Computed values

r²SCAN+rVV10 gives clean hexagonal La₂O₃(0001) after uptake of 11.6 HCl/nm² (1.20 nm² supercell) (remark: a rebuilt layer, which a real surface needn't reach; from a provisional projection) a mean ICOHP for H-O pairs where the added H binds to 1 O of -9.39 eV and a mean ICOBI per H–O bond, added H with 1 O neighbors of 0.78.